Simulation summary

## TiO₂:Zr (rutile, 1 Zr_Ti in 8 f.u.), (110) film clamped to the lattice of RuO2, space group C2, the ideal rutile cell's axes a ≤ b, single domain at 0 K and fixed strain
LDA results
remark: the same calculation in r2SCAN+rVV10 missed its lab check; functionals give different space groups; for one orientation of the dopants; the field probably drives it into or near another form; the cell is polar, so this may be a frozen ferroelectric's response; undoped rutile TiO2 comes out much too soft
effective dielectric constant perpendicular to the film plane over a ±1 MV/cm field range: 212
field-induced polarization perpendicular to the film at 1 MV/cm, for the stiffer field polarity: 13.17 μC/cm2
volumetric energy storage density (ESD) at 1 MV/cm across the film thickness in the stiffer bias polarity: 6.21 J/cm³